First-principles data

compound; space group; method; transverse sound velocity v_t of the polycrystalline aggregate [km s⁻¹]; Debye temperature derived from elastic moduli [K]
Ti15In6Bi2As; Fmmm; PET-OMAD-S (machine-learned potential); 2.379; 304.0
HfNbZr2Ti4As4; Amm2; PET-MAD-S 1.6 (machine-learned potential); 2.814; 361.9